{"compound": "In4Ni4Bi3Sb", "space_group": "#215", "method": "DFT (PBEsol)", "bulk modulus [GPa]": 86}